DFT results

* Zr3GeO8 (I-42m): Slack's formula on r2SCAN's elastic constants κ_L (Slack, 300 K) 3.47 W/m-K
* CuPdSbS3 (P212121): Slack's formula on r2SCAN's elastic constants κ_L (Slack, 300 K) 1.09 W/m-K
* Cs2PtC2 (P-3m1): Slack's formula on r2SCAN's elastic constants κ_L (Slack, 300 K) 0.7 W/m-K
* ordered Mg0.2Zn0.8O (P3m1): Slack's formula on r2SCAN's elastic constants κ_L (Slack, 300 K) 1.8 W/m-K